Computed values

Formula; System; Functional; Remark; Defect charge q stable over the whole GaN bandgap [e]
Ga dangling bond with three N back-bonds where Mg replaces the Ga, near the SiO₂/GaN interface on the polar faces; 0.6 Å into the GaN from its (0001) gallium-face interface with SiO₂ (interface 1); HSE06; "one site in one model; shallow levels aren't counted"; 0.00
N dangling bond (backed by three Ga) with added OH near the interface of Al2O3 on GaN(0001); 1.3 Å into the GaN from its (000-1) nitrogen-face interface with Al₂O₃ (interface 2); HSE06; "one site in one model; shallow levels aren't counted; a lower structure may be missing; its depth differs with its charge"; 0.00
an O vacancy near the interface of Al2SiO5 on GaN(0001); 4.8 Å into the amorphous Al2SiO5 from interface 2, the N face, (000-1), of GaN against Al2SiO5, at a site bonded to 3 Al; HSE06; "one site in one model; shallow levels aren't counted; includes a wider rearrangement of the stack; a lower structure may be missing"; 2
Si_Ga near the Si₃N₄/GaN polar-face interfaces; GaN (000-1) N-face against Si₃N₄, interface 2, 1.5 Å into GaN, site bonded to 4 N; r2SCAN; "one site in one model; shallow levels aren't counted"; 1
Al_Ga near the interface of pseudomorphic Al₀.₂₅Ga₀.₇₅N on GaN(0001); interface 1: Ga-polar GaN(0001) against Al₀.₂₅Ga₀.₇₅N, site 3.6 Å into GaN with 4 N neighbours; TASK; "one site in one model; shallow levels aren't counted"; 0.00